DFT results

Within DFT-LDA, an atomically thin sheet of BiSb3S3Te3 (No. 8) (number of layers: 1) (remark: doubtful) is found to have an electron affinity χ of 5.27 eV. In experiments on TiO2 (rutile, P42/mnm), the electron affinity is 3.9 eV (approximate). The (100) surface of rutile TiO2 (P42/mnm) (11.5 Å film) was studied in rSCAN, where its electron affinity χ equals 5.61 eV. ZrSSe(110) (No. 74) (10.7-Å-thick slab) was studied in GGA-PBE, where its electron affinity χ equals 5.18 eV. Within HSE, an atomically thin sheet of Ge2AsP is found to have an electron affinity χ of 3.61 eV. Within GGA-PBEsol, CGeSi6(11-20) (No. 156) (9.2-Å-thick slab) is found to have an electron affinity χ of 4.46 eV. As measured, SiO2 (amorphous) has an electron affinity of 0.9 eV (298 K). Within WC, the (001) surface of moganite (SiO2) (C2/c) (10.3 Å film) is found to have an electron affinity χ of 4.81 eV. Within HSEsol, CaHfO2Te(100) (No. 107) (3.8-Å-thick slab) is found to have an electron affinity χ of 2.45 eV. Measurements on Sb2Se3 (Pnma) find an electron affinity of 4.15 eV. An atomically thin sheet of rhombohedral antimony selenide (thickness of 2 layers) was studied in PBE+D3(BJ), where its electron affinity χ equals 4.88 eV. Within r2SCAN+D3(BJ), a sheet of ZnGeCl6 (C2) (2 layers) is found to have an electron affinity χ of 4.97 eV. In the lab, PbS (Fm-3m) shows an electron affinity of 4.6 eV (300 K). The (110) face of galena (lead sulfide) (No. 225) (18.8-Å-thick slab) was studied in optB86b-vdW, where its electron affinity χ equals 4.27 eV. Within GGA-PBE, Ga2AlPAs2(11-20) (No. 156) (6.0-Å-thick slab) is found to have an electron affinity χ of 4.84 eV. InAlO3(10-10) (No. 194) (11.3-Å-thick slab) was studied in GGA-PBEsol, where its electron affinity χ equals 4.29 eV. Within HSE, Mg6SiGe2(100) (No. 71) (4.5-Å-thick slab) is found to have an electron affinity χ of 3.10 eV. A neutral S-on-Se antisite in a sheet of Mo3Se2S4 (36-site supercell) was studied in HSE (remark: doubtful), where its electron affinity χ equals 4.01 eV. A (11-20)-oriented film of AlBN2 (roughly 9 Å in thickness, corresponding to a {110} face of the cubic parent) was studied in HSE06@PBE, where its electron affinity χ equals 2.15 eV. magnesium orthostannate(100) (No. 55) (10.4-Å-thick slab) was studied in HSE, where its electron affinity χ equals 4.38 eV. Within PBE+D3, an atomically thin sheet of InGaSe2 (No. 31) (thickness of 2 layers) is found to have an electron affinity χ of 4.37 eV. A (010)-oriented film of KO3Cl (roughly 8 angstroms thick) was studied in r²SCAN, where its electron affinity χ equals 1.39 eV. Within GGA-PBEsol, the (010) surface of HfZrO4 (Pc) (10.5 Å film) is found to have an electron affinity χ of 3.34 eV. Within GGA-PBE, an atomically thin sheet of MgH4ZnO4 is found to have an electron affinity χ of 1.42 eV. Within GGA-PBEsol, BeCd4Se2Te3(010) (No. 8) (8.7-Å-thick slab) is found to have an electron affinity χ of 3.90 eV. Within GGA-PBE, Ga3PAsSb(11-20) (No. 156) (8.0-Å-thick slab) is found to have an electron affinity χ of 3.90 eV. InGaAsSb(11-20) (No. 160) (6.6-Å-thick slab) was studied in r²SCAN, where its electron affinity χ equals 4.62 eV. An atomically thin sheet of InGaSSe (No. 160) (number of layers: 1) was studied in PBE+D3(BJ), where its electron affinity χ equals 4.50 eV. Within DFT-LDA, an atomically thin sheet of ZrSn3S8 (No. 12) (thickness of 2 layers) is found to have an electron affinity χ of 6.15 eV. Within GGA-PBE, Mg2ZnO3(001) (No. 71) (13.6-Å-thick slab) is found to have an electron affinity χ of 2.96 eV. Within GGA-PBE, the (11-20) surface of BeGeAs2 (P3m1) (7.6 Å film) is found to have an electron affinity χ of 4.49 eV. GeSi3(11-20) (No. 160) (slab thickness 3.9 Å, H-passivated) was studied in HSE06@PBE, where its electron affinity χ equals 2.66 eV. In the lab, CdS (P63mc) shows an electron affinity of 4.5 eV (approximate value). Within GGA-PBEsol, the (10-10) surface of wurtzite CdS (P63mc) (10.7 Å film) is found to have an electron affinity χ of 4.50 eV. An atomically thin sheet of In2TeSe (No. 186) (number of layers: 1) was studied in rev-vdW-DF2 (remark: doubtful), where its electron affinity χ equals 4.46 eV. Within DFT-LDA, IrSbS(100) (No. 31) (3.8-Å-thick slab) is found to have an electron affinity χ of 4.70 eV. An atomically thin sheet of WMo2S6 (No. 8) (thickness of 2 layers) was studied in HSE06@PBE (remark: doubtful), where its electron affinity χ equals 3.67 eV.